Calculated properties

Within HSE06@PBE, monoclinic ordered CdS₀.₁₂₅Se₀.₈₇₅ (space group Pm) (strained +4.5% in shear between [100] and [001]) is found to have a theoretical band gap Eg of 1.45 eV. Within PBEsol, orthorhombic SiTeO₄ (space group Cmmm) (remark: doubtful: the gap is so narrow that the bands may be inverted) is found to have a reciprocal of the direction-averaged inverse hole effective mass of 0.500 m_0. Experimentally, Cs2AgScCl6 (Fm-3m) has a = 10.452 Å (elpasolite (cubic K2NaAlF6 type), powder X-ray diffraction). Cs2AgScCl6 (space group Fm-3m) was studied in PBE, where its theoretical density equals 3.530 g/cm³, its average nearest-neighbor distance equals 2.786 Å, its a equals 10.59 Å and its mean distance d_avg of the 6 nearest atoms from the Sc site equals 2.511 Å. trigonal SiSSe (space group P3m1) was studied in PBE+D3(BJ), where its compression modulus equals 45 GPa. orthorhombic ordered Si₀.₅Sn₀.₅ (space group Pmma) was studied in SevenNet-l3i5 (machine-learned potential), where its volume per atom equals 27.3 Å³/atom. monoclinic LaPb₂TaO₆ (space group C2/m) ((001) in-plane biaxial strain of -1.2%) was studied in r²SCAN, where its a equals 9.950 Å, its unit-cell parameter b equals 5.833 Å, its cell length c equals 6.320 Å, its theoretical density equals 8.930 g/cm³, its average nearest-neighbor distance equals 2.120 Å and its minimum first-shell distance around Ta equals 1.968 Å. Within PET-OMAD-S (machine-learned potential), tetragonal NbN (space group I4₁md) (remark: without LO-TO splitting) is found to have a highest phonon wavenumber at q = 0 (without LO–TO splitting) of 531 1/cm. monoclinic CsAuBr₂Cl (space group Cm) ((100) in-plane biaxial strain of +1%) was studied in PBEsol, where its theoretical direct band gap equals 0.409 eV.